Relaxed structures from a DFT study of C on N's site next to Mg on Al's site in AlN (P63mc)

They can include metastable forms and reference structures, such as a clean host or a free molecule. Learned potentials proposed many of the starting structures, and made any amorphous part.

A periodic cell (Al149CMgN149, net moment 2 μB), relaxed in r2SCAN:
300
Lattice="15.5355 0 0 -7.7677 13.4541 0 0 0 14.9367" pbc="T T T"
Al 0 1.794 0.001
Al 3.103 1.788 0.001
Al 6.217 1.788 0.001
Al 9.32 1.794 0.001
Al 12.428 1.796 0
Al 4.66 4.449 0.002
Al -1.554 4.485 0.001
Al 1.555 4.484 0
Al 7.765 4.484 0
Al 10.874 4.485 0.001
Al -3.108 7.175 0.001
Al -0.004 7.174 0.003
Al 3.084 7.191 0.004
Al 6.237 7.192 0.003
Al 9.324 7.174 0.003
Al -4.661 9.866 0.002
Al -1.554 9.866 0.002
Al 1.551 9.873 0.001
Al 7.769 9.873 0.001
Al -6.215 12.557 -0.001
Al -3.108 12.555 0.001
Al 0 12.557 -0.001
Al 3.106 12.561 0
Al 6.214 12.561 0
N -0.002 1.795 1.902
N 3.092 1.761 1.898
N 6.228 1.761 1.898
N 9.322 1.795 1.902
N 12.428 1.797 1.9
N 4.66 4.33 1.862
N -1.556 4.484 1.902
N 1.554 4.484 1.904
N 7.766 4.484 1.904
N 10.875 4.484 1.902
N -3.108 7.175 1.901
N -0.026 7.176 1.903
N 9.346 7.176 1.903
N 2.987 7.253 1.872
N 6.333 7.254 1.871
N -4.658 9.866 1.901
N -1.557 9.866 1.901
N 1.537 9.895 1.899
N 4.66 9.879 1.901
N 7.783 9.895 1.898
N -3.108 12.549 1.9
N -6.214 12.556 1.898
N -0.002 12.556 1.898
N 3.106 12.566 1.901
N 6.214 12.565 1.901
Mg 4.66 6.266 2.325
Al 1.546 0.888 2.489
Al 4.66 0.889 2.484
Al 7.774 0.888 2.489
Al 10.875 0.903 2.489
Al 13.98 0.903 2.489
Al 0.001 3.589 2.489
Al 3.106 3.556 2.479
Al 6.214 3.556 2.479
Al 9.319 3.589 2.489
Al 12.428 3.588 2.49
Al -1.562 6.277 2.489
Al 1.539 6.289 2.478
Al 7.781 6.289 2.478
Al 10.882 6.277 2.489
Al -3.108 8.968 2.488
Al -0.001 8.972 2.484
Al 3.089 8.993 2.477
Al 6.231 8.993 2.477
Al 9.321 8.972 2.484
Al -4.662 11.659 2.487
Al -1.553 11.659 2.487
Al 1.55 11.673 2.488
Al 4.66 11.67 2.487
Al 7.77 11.673 2.488
N 1.542 0.886 4.391
N 4.66 0.884 4.391
N 7.778 0.886 4.391
N 10.875 0.906 4.39
N 13.98 0.906 4.39
N 3.082 3.538 4.389
N 6.237 3.539 4.389
N 0 3.592 4.392
N 9.319 3.592 4.392
N 12.427 3.591 4.391
N -1.556 6.277 4.392
N 1.553 6.284 4.393
N 7.766 6.284 4.393
N 10.876 6.278 4.392
N -3.108 8.968 4.39
N 0 8.973 4.391
N 3.093 9.026 4.387
N 6.228 9.027 4.387
N 9.32 8.973 4.391
N -4.663 11.657 4.39
N -1.552 11.657 4.39
N 1.551 11.678 4.39
N 4.66 11.681 4.39
N 7.769 11.678 4.39
C 4.662 6.222 4.546
Al -0.001 1.797 4.979
Al 3.095 1.759 4.982
Al 6.225 1.759 4.982
Al 9.321 1.797 4.979
Al 12.428 1.799 4.98
Al 4.659 4.333 5
Al -1.554 4.484 4.98
Al 1.56 4.479 4.98
Al 7.759 4.48 4.98
Al 10.873 4.484 4.98
Al -3.108 7.177 4.982
Al -0.014 7.182 4.981
Al 9.334 7.182 4.981
Al 3.022 7.282 5.006
Al 6.298 7.283 5.006
Al -4.659 9.866 4.979
Al -1.557 9.866 4.979
Al 1.536 9.898 4.981
Al 4.66 9.895 4.978
Al 7.784 9.898 4.981
Al -3.108 12.548 4.979
Al -6.214 12.556 4.982
Al -0.002 12.556 4.982
Al 3.105 12.57 4.979
Al 6.215 12.57 4.979
N 0 1.794 6.88
N 3.104 1.782 6.883
N 6.216 1.782 6.883
N 9.32 1.795 6.88
N 12.428 1.797 6.88
N -1.554 4.486 6.88
N 1.556 4.483 6.881
N 4.66 4.451 6.9
N 7.763 4.484 6.881
N 10.874 4.486 6.88
N -3.108 7.176 6.88
N -0.001 7.176 6.88
N 3.098 7.188 6.888
N 6.222 7.189 6.888
N 9.321 7.176 6.88
N -4.661 9.864 6.879
N -1.554 9.864 6.879
N 1.551 9.871 6.882
N 4.66 9.874 6.88
N 7.769 9.871 6.882
N -6.214 12.554 6.882
N -3.108 12.551 6.88
N -0.001 12.554 6.882
N 3.105 12.562 6.88
N 6.215 12.562 6.88
Al 4.66 6.266 7.447
Al 1.549 0.892 7.473
Al 4.66 0.888 7.472
Al 7.77 0.892 7.473
Al 10.874 0.901 7.47
Al 13.981 0.901 7.47
Al -0.002 3.587 7.469
Al 3.098 3.572 7.482
Al 6.222 3.572 7.482
Al 9.321 3.587 7.469
Al 12.428 3.589 7.47
Al -1.556 6.278 7.471
Al 1.545 6.272 7.475
Al 7.775 6.272 7.475
Al 10.876 6.278 7.471
Al -3.108 8.969 7.471
Al -0.002 8.971 7.471
Al 3.108 8.989 7.482
Al 6.213 8.989 7.482
Al 9.322 8.971 7.471
Al -4.661 11.657 7.471
Al -1.554 11.657 7.471
Al 1.553 11.665 7.473
Al 4.66 11.671 7.47
Al 7.767 11.665 7.473
N 1.551 0.895 9.37
N 4.66 0.893 9.37
N 7.769 0.895 9.37
N 10.875 0.899 9.369
N 13.981 0.899 9.369
N -0.001 3.588 9.367
N 3.104 3.583 9.376
N 6.216 3.583 9.376
N 9.321 3.588 9.367
N 12.428 3.589 9.369
N -1.554 6.279 9.369
N 1.554 6.279 9.37
N 4.66 6.276 9.353
N 7.766 6.279 9.37
N 10.874 6.279 9.369
N -3.108 8.969 9.369
N 0 8.969 9.369
N 3.107 8.971 9.374
N 6.213 8.971 9.374
N 9.32 8.969 9.369
N -4.662 11.658 9.37
N -1.554 11.658 9.37
N 1.554 11.661 9.37
N 4.66 11.663 9.368
N 7.766 11.661 9.37
Al -0.001 1.795 9.96
Al 3.106 1.788 9.962
Al 6.214 1.788 9.962
Al 9.321 1.795 9.96
Al 12.428 1.796 9.96
Al -1.554 4.485 9.96
Al 1.551 4.483 9.961
Al 4.66 4.485 9.96
Al 7.769 4.483 9.961
Al 10.874 4.485 9.96
Al -3.108 7.175 9.96
Al -0.001 7.176 9.96
Al 3.111 7.173 9.961
Al 6.209 7.173 9.961
Al 9.321 7.177 9.96
Al -4.661 9.865 9.961
Al -1.554 9.865 9.961
Al 1.551 9.868 9.961
Al 4.66 9.872 9.962
Al 7.769 9.868 9.962
Al -6.215 12.556 9.96
Al -3.108 12.554 9.961
Al -0.001 12.556 9.96
Al 3.107 12.56 9.96
Al 6.213 12.56 9.96
N -0.001 1.795 11.858
N 3.107 1.789 11.857
N 6.213 1.789 11.857
N 9.321 1.795 11.858
N 12.428 1.795 11.858
N -1.554 4.485 11.858
N 1.55 4.484 11.855
N 4.66 4.488 11.861
N 7.769 4.484 11.855
N 10.874 4.485 11.858
N -3.108 7.175 11.858
N -0.001 7.176 11.856
N 3.111 7.174 11.862
N 6.209 7.174 11.862
N 9.321 7.176 11.856
N -4.661 9.865 11.859
N -1.554 9.865 11.859
N 1.551 9.867 11.857
N 4.66 9.871 11.855
N 7.769 9.867 11.857
N -6.215 12.556 11.858
N -3.108 12.555 11.859
N -0.001 12.556 11.858
N 3.107 12.559 11.858
N 6.213 12.559 11.858
Al 1.552 0.896 12.448
Al 4.66 0.895 12.449
Al 7.768 0.896 12.448
Al 10.874 0.899 12.449
Al 13.981 0.899 12.449
Al 3.103 3.585 12.443
Al 6.216 3.585 12.443
Al 12.428 3.589 12.449
Al -1.554 6.279 12.449
Al 1.551 6.277 12.446
Al 7.769 6.277 12.446
Al 10.874 6.279 12.449
Al -3.108 8.969 12.449
Al 3.107 8.973 12.445
Al 6.213 8.973 12.445
Al -4.662 11.659 12.449
Al -1.554 11.659 12.449
Al 1.553 11.661 12.448
Al 4.66 11.663 12.45
Al 7.767 11.661 12.448
Al -0.001 3.588 12.45
Al 9.321 3.588 12.45
Al 4.66 6.277 12.473
Al 0 8.969 12.45
Al 9.32 8.969 12.45
N 1.549 0.894 14.344
N 4.66 0.894 14.347
N 7.771 0.894 14.344
N 10.875 0.9 14.347
N 13.981 0.9 14.347
N -0.002 3.588 14.349
N 3.096 3.578 14.334
N 6.224 3.578 14.334
N 9.322 3.588 14.349
N 12.428 3.589 14.348
N -1.556 6.278 14.347
N 1.544 6.275 14.338
N 7.776 6.275 14.338
N 10.876 6.278 14.347
N -3.108 8.969 14.349
N 0 8.969 14.349
N 3.106 8.983 14.337
N 6.214 8.983 14.337
N 9.32 8.969 14.349
N -4.662 11.659 14.348
N -1.554 11.659 14.348
N 1.553 11.665 14.345
N 4.66 11.666 14.348
N 7.767 11.665 14.344
N 4.66 6.276 14.387
Al 4.66 9.87 14.935

A periodic cell (Al149CMgN149, charge -1, net moment 1 μB), relaxed in r2SCAN:
300
Lattice="15.5355 0 0 -7.7677 13.4541 0 0 0 14.9367" pbc="T T T"
Al -0.001 1.795 0.002
Al 3.104 1.794 0.002
Al 6.215 1.794 0.002
Al 9.319 1.795 0.002
Al 12.427 1.794 0.002
Al -1.554 4.485 0.002
Al 1.555 4.487 0.001
Al 4.659 4.464 0.012
Al 7.763 4.487 0.001
Al 10.873 4.485 0.002
Al -3.109 7.175 0.001
Al -0.002 7.174 0.002
Al 3.088 7.186 0.012
Al 6.231 7.186 0.012
Al 9.321 7.174 0.002
Al -4.663 9.866 0.002
Al -1.554 9.866 0.002
Al 1.553 9.868 0.002
Al 4.659 9.863 0.001
Al 7.765 9.868 0.002
Al -6.216 12.558 0.001
Al -3.108 12.558 0.002
Al -0.001 12.558 0.001
Al 3.106 12.557 0.002
Al 6.213 12.557 0.002
N -0.005 1.793 1.902
N 3.092 1.766 1.897
N 6.227 1.766 1.897
N 9.323 1.793 1.902
N 12.427 1.794 1.901
N 4.659 4.345 1.867
N -1.558 4.483 1.902
N 1.549 4.483 1.901
N 7.769 4.483 1.901
N 10.876 4.483 1.902
N -3.108 7.177 1.899
N -0.033 7.178 1.897
N 2.985 7.246 1.867
N 6.334 7.246 1.867
N 9.351 7.178 1.897
N -4.658 9.869 1.9
N -1.559 9.869 1.9
N 1.535 9.893 1.897
N 4.659 9.87 1.901
N 7.784 9.893 1.897
N -6.215 12.557 1.899
N -3.108 12.553 1.9
N -0.002 12.557 1.899
N 3.106 12.561 1.902
N 6.212 12.561 1.902
Mg 4.659 6.279 2.428
Al 1.547 0.89 2.491
Al 4.659 0.896 2.486
Al 7.771 0.89 2.491
Al 10.875 0.898 2.492
Al 13.979 0.898 2.492
Al 0.001 3.589 2.492
Al 3.108 3.566 2.487
Al 6.21 3.566 2.487
Al 9.317 3.589 2.492
Al 12.427 3.586 2.492
Al -1.563 6.278 2.491
Al 1.535 6.292 2.487
Al 7.784 6.292 2.487
Al 10.882 6.278 2.491
Al -3.108 8.969 2.489
Al -0.003 8.97 2.486
Al 3.086 8.978 2.487
Al 6.233 8.978 2.487
Al 9.321 8.97 2.486
Al -4.663 11.661 2.489
Al -1.554 11.661 2.489
Al 1.549 11.668 2.491
Al 4.659 11.658 2.492
Al 7.77 11.668 2.491
N 1.543 0.886 4.392
N 4.659 0.887 4.391
N 7.775 0.886 4.392
N 10.875 0.898 4.392
N 13.979 0.898 4.392
N 3.084 3.544 4.39
N 6.235 3.544 4.39
N -0.005 3.586 4.393
N 9.323 3.586 4.393
N 12.427 3.586 4.392
N -1.569 6.277 4.392
N 1.503 6.282 4.39
N 7.816 6.282 4.39
N 10.887 6.277 4.392
N -3.108 8.97 4.391
N -0.01 8.975 4.391
N 3.078 9.011 4.39
N 6.24 9.011 4.39
N 9.329 8.975 4.391
N -4.662 11.66 4.391
N -1.555 11.66 4.391
N 1.547 11.673 4.392
N 4.659 11.664 4.393
N 7.772 11.673 4.392
C 4.659 6.279 4.585
Al -0.002 1.794 4.979
Al 3.097 1.774 4.98
Al 6.221 1.774 4.98
Al 9.32 1.794 4.979
Al 12.427 1.794 4.98
Al 4.659 4.41 4.98
Al -1.555 4.485 4.979
Al 1.559 4.489 4.973
Al 7.76 4.489 4.973
Al 10.873 4.484 4.979
Al -3.108 7.177 4.983
Al -0.023 7.179 4.98
Al 3.041 7.213 4.98
Al 6.278 7.213 4.98
Al 9.342 7.179 4.98
Al -4.659 9.868 4.979
Al -1.558 9.868 4.979
Al 1.539 9.884 4.98
Al 4.659 9.859 4.973
Al 7.78 9.884 4.98
Al -6.215 12.557 4.983
Al -3.108 12.554 4.979
Al -0.002 12.557 4.983
Al 3.106 12.558 4.979
Al 6.212 12.558 4.979
N -0.002 1.793 6.881
N 3.103 1.783 6.883
N 6.216 1.783 6.883
N 9.321 1.793 6.881
N 12.427 1.794 6.881
N -1.557 4.485 6.881
N 1.551 4.484 6.88
N 4.659 4.452 6.901
N 7.768 4.484 6.88
N 10.875 4.485 6.881
N -3.108 7.178 6.883
N -0.012 7.179 6.883
N 3.078 7.192 6.9
N 6.241 7.192 6.9
N 9.331 7.179 6.883
N -4.659 9.868 6.881
N -1.558 9.868 6.881
N 1.544 9.875 6.883
N 4.659 9.868 6.88
N 7.774 9.875 6.883
N -6.214 12.556 6.883
N -3.108 12.554 6.881
N -0.003 12.556 6.883
N 3.105 12.559 6.881
N 6.214 12.559 6.881
Al 4.659 6.279 7.412
Al 1.55 0.895 7.471
Al 4.659 0.894 7.47
Al 7.768 0.895 7.471
Al 10.874 0.897 7.469
Al 13.98 0.897 7.469
Al -0.001 3.588 7.465
Al 3.101 3.58 7.471
Al 6.218 3.58 7.471
Al 9.319 3.588 7.465
Al 12.427 3.588 7.469
Al -1.558 6.278 7.471
Al 1.543 6.278 7.471
Al 7.775 6.278 7.471
Al 10.876 6.278 7.471
Al -3.108 8.97 7.471
Al -0.004 8.971 7.469
Al 3.102 8.978 7.471
Al 6.217 8.978 7.471
Al 9.322 8.971 7.469
Al -4.661 11.66 7.471
Al -1.556 11.66 7.47
Al 1.551 11.663 7.471
Al 4.659 11.66 7.465
Al 7.767 11.663 7.471
N 4.659 6.279 9.341
N 1.55 0.896 9.371
N 4.659 0.895 9.37
N 7.768 0.896 9.371
N 10.874 0.898 9.369
N 13.98 0.897 9.369
N -0.004 3.586 9.366
N 3.101 3.584 9.372
N 6.217 3.584 9.372
N 9.323 3.586 9.366
N 12.427 3.587 9.369
N -1.557 6.278 9.371
N 1.547 6.277 9.372
N 7.772 6.277 9.372
N 10.875 6.278 9.371
N -3.108 8.97 9.371
N -0.003 8.971 9.369
N 3.105 8.975 9.372
N 6.214 8.975 9.372
N 9.322 8.971 9.369
N -4.662 11.66 9.371
N -1.555 11.66 9.371
N 1.552 11.663 9.37
N 4.659 11.664 9.366
N 7.766 11.663 9.37
Al 4.659 4.491 9.945
Al 3.111 7.173 9.945
Al 6.207 7.173 9.945
Al -0.002 1.795 9.958
Al 3.106 1.793 9.958
Al 6.213 1.793 9.958
Al 9.321 1.795 9.958
Al 12.427 1.794 9.959
Al -1.555 4.484 9.958
Al 1.55 4.484 9.956
Al 7.768 4.484 9.956
Al 10.873 4.484 9.958
Al -3.108 7.176 9.96
Al -0.002 7.176 9.958
Al 9.321 7.176 9.958
Al -4.662 9.867 9.96
Al -1.555 9.867 9.96
Al 1.551 9.867 9.958
Al 4.659 9.869 9.956
Al 7.767 9.867 9.958
Al -6.216 12.557 9.96
Al -3.108 12.557 9.96
Al -0.001 12.557 9.96
Al 3.107 12.558 9.958
Al 6.212 12.558 9.958
N -0.002 1.794 11.857
N 3.106 1.791 11.855
N 6.213 1.791 11.855
N 9.321 1.794 11.857
N 12.427 1.794 11.858
N -1.555 4.484 11.857
N 1.549 4.483 11.852
N 4.659 4.488 11.85
N 7.77 4.483 11.852
N 10.874 4.484 11.857
N -3.108 7.176 11.858
N -0.004 7.177 11.855
N 3.108 7.174 11.85
N 6.21 7.174 11.85
N 9.322 7.177 11.855
N -4.661 9.867 11.859
N -1.556 9.867 11.859
N 1.55 9.868 11.855
N 4.659 9.87 11.852
N 7.769 9.868 11.855
N -6.215 12.557 11.858
N -3.108 12.557 11.859
N -0.002 12.557 11.858
N 3.106 12.558 11.857
N 6.212 12.558 11.857
Al 1.552 0.898 12.448
Al 4.659 0.898 12.449
Al 7.766 0.898 12.448
Al 10.873 0.897 12.449
Al 13.981 0.897 12.449
Al 0 3.589 12.45
Al 3.105 3.589 12.441
Al 6.213 3.589 12.441
Al 9.319 3.589 12.45
Al 12.427 3.588 12.449
Al -1.554 6.279 12.448
Al 1.553 6.278 12.441
Al 7.766 6.278 12.441
Al 10.873 6.279 12.448
Al -3.108 8.969 12.449
Al -0.001 8.969 12.449
Al 3.107 8.969 12.441
Al 6.212 8.969 12.441
Al 9.319 8.969 12.449
Al -4.662 11.661 12.449
Al -1.555 11.661 12.449
Al 1.553 11.66 12.448
Al 4.659 11.659 12.45
Al 7.766 11.66 12.448
Al 4.659 6.279 12.463
N 1.549 0.895 14.344
N 4.659 0.896 14.346
N 7.769 0.895 14.344
N 10.874 0.897 14.348
N 13.98 0.897 14.348
N -0.004 3.587 14.348
N 3.097 3.582 14.332
N 6.221 3.582 14.332
N 9.322 3.587 14.348
N 12.427 3.587 14.348
N -1.558 6.277 14.344
N 1.543 6.275 14.332
N 7.776 6.275 14.332
N 10.876 6.277 14.344
N -3.109 8.97 14.347
N -0.002 8.97 14.346
N 3.105 8.98 14.332
N 6.214 8.98 14.332
N 9.321 8.97 14.346
N -4.662 11.66 14.347
N -1.555 11.66 14.347
N 1.552 11.664 14.344
N 4.659 11.663 14.348
N 7.766 11.664 14.344
N 4.659 6.279 14.369

A periodic cell (Al149CMgN149, charge -2), relaxed in r2SCAN:
300
Lattice="15.5355 0 0 -7.7677 13.4541 0 0 0 14.9367" pbc="T T T"
Al 0 1.796 0.003
Al 3.105 1.801 0.002
Al 6.213 1.801 0.001
Al 9.318 1.796 0.003
Al 12.427 1.794 0.003
Al -1.553 4.486 0.003
Al 4.659 4.473 0.004
Al 10.871 4.486 0.003
Al -3.108 7.174 0.002
Al 0.005 7.172 0.001
Al 3.095 7.182 0.004
Al 6.223 7.182 0.004
Al 9.314 7.172 0.001
Al -4.664 9.865 0.003
Al -1.553 9.865 0.003
Al 1.559 9.863 0.001
Al 7.76 9.863 0.001
Al -6.217 12.558 0.002
Al -3.108 12.56 0.003
Al 0 12.558 0.002
Al 3.106 12.555 0.003
Al 6.212 12.555 0.003
N 4.659 4.344 1.841
N 2.983 7.246 1.841
N 6.335 7.246 1.841
N -0.005 1.793 1.902
N 3.092 1.768 1.895
N 6.227 1.768 1.895
N 9.323 1.793 1.902
N 12.427 1.794 1.901
N -1.557 4.482 1.902
N 1.551 4.484 1.896
N 7.768 4.484 1.896
N 10.876 4.482 1.902
N -3.108 7.176 1.899
N -0.031 7.177 1.895
N 9.35 7.177 1.895
N -4.658 9.869 1.901
N -1.558 9.869 1.901
N 1.536 9.892 1.895
N 4.659 9.868 1.896
N 7.782 9.892 1.895
N -6.215 12.557 1.899
N -3.108 12.553 1.901
N -0.002 12.557 1.899
N 3.107 12.561 1.902
N 6.212 12.561 1.902
Al 1.55 0.893 2.492
Al 4.659 0.9 2.486
Al 7.769 0.893 2.492
Al 10.874 0.897 2.492
Al 13.98 0.897 2.492
Al 0.007 3.593 2.492
Al 3.119 3.578 2.489
Al 6.199 3.578 2.489
Al 9.311 3.593 2.492
Al 12.427 3.587 2.492
Al -1.56 6.279 2.492
Al 1.55 6.296 2.489
Mg 4.659 6.279 2.524
Al 7.768 6.296 2.489
Al 10.878 6.279 2.492
Al -3.108 8.968 2.489
Al 0.002 8.968 2.486
Al 3.09 8.963 2.489
Al 6.229 8.963 2.489
Al 9.317 8.968 2.486
Al -4.663 11.661 2.489
Al -1.554 11.661 2.489
Al 1.55 11.664 2.492
Al 4.659 11.651 2.492
Al 7.769 11.664 2.492
N 1.544 0.886 4.392
N 4.659 0.885 4.391
N 7.774 0.886 4.392
N 10.875 0.898 4.392
N 13.979 0.898 4.392
N 3.086 3.543 4.39
N 6.233 3.543 4.39
N -0.003 3.587 4.393
N 9.322 3.587 4.393
N 12.427 3.586 4.392
N -1.569 6.278 4.392
N 1.503 6.284 4.39
N 7.815 6.284 4.39
N 10.887 6.278 4.392
N -3.108 8.97 4.391
N -0.012 8.975 4.391
N 3.077 9.009 4.39
N 6.242 9.009 4.39
N 9.33 8.975 4.391
N -4.661 11.66 4.391
N -1.556 11.66 4.391
N 1.546 11.673 4.392
N 4.659 11.662 4.393
N 7.773 11.673 4.392
C 4.659 6.279 4.61
Al 0.001 1.796 4.977
Al 3.1 1.782 4.98
Al 6.218 1.782 4.98
Al 9.318 1.796 4.977
Al 12.427 1.794 4.979
Al -1.552 4.486 4.977
Al 1.571 4.496 4.971
Al 4.659 4.46 4.993
Al 7.748 4.496 4.971
Al 10.871 4.486 4.977
Al -3.108 7.176 4.982
Al -0.015 7.177 4.98
Al 3.084 7.188 4.993
Al 6.235 7.188 4.993
Al 9.333 7.177 4.98
Al 4.659 9.845 4.971
Al -4.66 9.867 4.979
Al -1.557 9.867 4.979
Al 1.544 9.877 4.98
Al 7.774 9.877 4.98
Al -6.215 12.557 4.982
Al -3.108 12.555 4.979
Al -0.002 12.557 4.982
Al 3.106 12.554 4.977
Al 6.212 12.554 4.977
N -0.003 1.792 6.88
N 3.098 1.773 6.884
N 6.22 1.773 6.884
N 9.322 1.792 6.88
N 12.427 1.794 6.881
N 4.659 4.402 6.924
N -1.558 4.484 6.88
N 1.55 4.484 6.881
N 7.768 4.484 6.881
N 10.876 4.484 6.88
N -3.108 7.178 6.883
N -0.023 7.179 6.884
N 3.034 7.217 6.924
N 6.284 7.217 6.924
N 9.342 7.179 6.884
N -4.658 9.869 6.881
N -1.559 9.869 6.881
N 1.538 9.883 6.884
N 4.659 9.869 6.881
N 7.78 9.883 6.884
N -6.213 12.556 6.883
N -3.108 12.553 6.881
N -0.003 12.556 6.883
N 3.105 12.56 6.88
N 6.214 12.56 6.88
Al 4.659 6.279 7.243
Al 1.55 0.893 7.47
Al 4.659 0.896 7.467
Al 7.769 0.893 7.47
Al 10.874 0.897 7.468
Al 13.98 0.897 7.468
Al 0.001 3.59 7.462
Al 3.102 3.573 7.474
Al 6.217 3.573 7.474
Al 9.317 3.59 7.462
Al 12.427 3.588 7.468
Al -1.559 6.279 7.47
Al 1.537 6.282 7.474
Al 7.781 6.282 7.474
Al 10.878 6.279 7.47
Al -3.108 8.97 7.469
Al -0.003 8.97 7.467
Al 3.095 8.98 7.474
Al 6.223 8.98 7.474
Al 9.321 8.97 7.467
Al -4.662 11.66 7.469
Al -1.555 11.66 7.469
Al 1.55 11.664 7.47
Al 4.659 11.657 7.462
Al 7.769 11.664 7.47
N 4.659 6.279 9.288
N 1.549 0.894 9.371
N 4.659 0.893 9.369
N 7.77 0.894 9.371
N 10.875 0.898 9.369
N 13.979 0.898 9.369
N -0.008 3.584 9.365
N 3.093 3.577 9.374
N 6.226 3.577 9.374
N 9.327 3.584 9.365
N 12.427 3.587 9.369
N -1.56 6.277 9.371
N 1.537 6.273 9.374
N 7.782 6.273 9.374
N 10.878 6.277 9.371
N -3.108 8.97 9.371
N -0.005 8.971 9.369
N 3.103 8.986 9.374
N 6.215 8.986 9.374
N 9.323 8.971 9.369
N -4.662 11.66 9.371
N -1.555 11.66 9.371
N 1.551 11.665 9.371
N 4.659 11.668 9.365
N 7.767 11.665 9.371
Al 4.659 4.504 9.906
Al 3.122 7.166 9.906
Al 6.196 7.166 9.906
Al -0.002 1.795 9.957
Al 3.105 1.793 9.957
Al 6.213 1.793 9.957
Al 9.321 1.795 9.957
Al 12.427 1.794 9.958
Al -1.555 4.484 9.957
Al 1.548 4.483 9.953
Al 7.77 4.483 9.953
Al 10.873 4.484 9.957
Al -3.108 7.175 9.96
Al -0.002 7.176 9.957
Al 9.321 7.176 9.957
Al -4.663 9.866 9.959
Al -1.554 9.866 9.959
Al 1.552 9.867 9.957
Al 4.659 9.871 9.953
Al 7.767 9.867 9.957
Al -6.216 12.558 9.96
Al -3.108 12.558 9.959
Al -0.001 12.558 9.96
Al 3.107 12.558 9.957
Al 6.212 12.558 9.957
N 1.546 4.481 11.847
N 4.659 4.487 11.826
N 7.773 4.481 11.847
N 3.108 7.174 11.826
N 6.211 7.174 11.826
N 4.659 9.874 11.847
N -0.003 1.794 11.857
N 3.106 1.788 11.853
N 6.213 1.788 11.853
N 9.321 1.794 11.857
N 12.427 1.794 11.859
N -1.556 4.484 11.857
N 10.875 4.484 11.857
N -3.108 7.176 11.859
N -0.007 7.179 11.853
N 9.325 7.179 11.853
N -4.661 9.867 11.859
N -1.556 9.867 11.859
N 1.547 9.87 11.853
N 7.772 9.87 11.853
N -6.215 12.557 11.859
N -3.108 12.556 11.859
N -0.002 12.557 11.859
N 3.106 12.559 11.857
N 6.213 12.559 11.857
Al 1.553 0.899 12.448
Al 4.659 0.899 12.448
Al 7.765 0.899 12.448
Al 10.873 0.897 12.45
Al 13.981 0.897 12.45
Al 0.001 3.589 12.449
Al 3.109 3.592 12.428
Al 6.21 3.592 12.428
Al 9.317 3.589 12.449
Al 12.427 3.589 12.45
Al -1.553 6.279 12.448
Al 1.558 6.279 12.428
Al 4.659 6.279 12.437
Al 7.761 6.279 12.428
Al 10.872 6.279 12.448
Al -3.108 8.969 12.45
Al 0 8.969 12.448
Al 3.108 8.965 12.428
Al 6.211 8.965 12.428
Al 9.318 8.969 12.448
Al -4.662 11.661 12.45
Al -1.555 11.661 12.45
Al 1.553 11.659 12.448
Al 4.659 11.657 12.449
Al 7.766 11.659 12.448
N 1.55 0.896 14.344
N 4.659 0.896 14.345
N 7.769 0.896 14.344
N 10.874 0.897 14.348
N 13.98 0.897 14.348
N -0.004 3.587 14.346
N 3.097 3.582 14.318
N 6.222 3.582 14.318
N 9.322 3.587 14.346
N 12.427 3.587 14.348
N -1.557 6.277 14.344
N 1.543 6.274 14.318
N 4.659 6.279 14.337
N 7.776 6.274 14.318
N 10.876 6.277 14.344
N -3.108 8.97 14.348
N -0.002 8.97 14.345
N 3.105 8.98 14.318
N 6.213 8.98 14.318
N 9.321 8.97 14.345
N -4.662 11.66 14.348
N -1.555 11.66 14.348
N 1.552 11.663 14.344
N 4.659 11.663 14.346
N 7.766 11.663 14.344
Al 1.561 4.49 14.933
Al 7.758 4.49 14.933
Al 4.659 9.857 14.933
